r2SCAN meta-GGA predicts that trigonal TiW3Si2 (space group #153) has a mean atomic volume of 15 Å³/atom.